Computed values

We ran r²SCAN on ordered TaRuGa₀.₅Al₀.₅ (Amm2, no. 38) and found that its calculated band-gap energy is 0.00 eV. We ran PET-OMat-S (machine-learned potential) on SrRhCoAs2 (I-4m2) and found that its Voigt–Reuss–Hill shear modulus is 24.31 GPa, its Young's modulus (Voigt–Reuss–Hill average) is 65.42 GPa, its C11 is 124.8 GPa, its C12 is 41.33 GPa, its C13 is 61.46 GPa and its C33 is 72.67 GPa. We ran PBEsol+DMFT on the (100) surface of CoPt₂ (I4/mmm, no. 139) (t_film = 6.7 Å) and found that its largest screened d-shell local moment in the paramagnetic phase is 1.822 μ_B and its instantaneous d-shell moment (maximum over sites) is 2.009 μ_B. We ran PBEsol on a neutral B vacancy in Mg₂Pt₆B (Fm-3m, no. 225) (supercell of 36 atoms) and found that its mean density of states in a window of roughly ±0.4 eV centred on E_F is 0.615 states/eV per atom. When Sr₂BiSbO₆ (R3, no. 146) is calculated with PBEsol+D3(BJ), the enthalpy of formation is -2.19 eV per atom. When Zn₂PAt (I-42d, no. 122) is calculated with PET-MAD-S 1.6 (machine-learned potential), the atomic volume is 26.6 Å³ per atom. When a Mg-on-Al substitution (site 1 of 4) in ordered In₀.₂Al₀.₈P₀.₄As₀.₆ (Imm2, no. 44) (substituted fraction x = 1/12) is calculated with MACE-MPA-0 (machine-learned potential), the energy of substitution is 0.36 eV. When SrPd₂Ga (C2/m, no. 12) is calculated with HSE06, the mean density of states in a window of roughly ±0.4 eV centred on E_F is 0.330 states/eV per atom. We ran r²SCAN on the (110) surface of Ir₄PtAl₅ (P4/mmm, no. 123) (t_film = 8.3 Å) and found that its mean density of states in a window of roughly ±0.2 eV centred on E_F is 0.477 states/eV per atom. When a neutral native F interstitial in NaPdTl₂F₆ (I4/mmm, no. 139) (supercell of 30 atoms) is calculated with PBEsol, the mean density of states in a window of roughly ±0.4 eV centred on E_F is 0.290 states/eV per atom. When a neutral S vacancy (site 6 of 8) in ordered Mg₀.₂₅Cd₀.₆₂₅Zn₀.₁₂₅S (Cm, no. 8) (32-atom cell, chemical potentials of the pure elements) is calculated with r2SCAN+SOC (remark: doubtful: it includes the strain energy of another functional's geometry), the formation energy E_f is 3.61 eV. When a (101) film of RuCo4Al5 (about 11 Å thick ({510} on the underlying cubic axes), with Ge for the outermost Al) is calculated with HSE06, the calculated band-gap energy is 0.00 eV.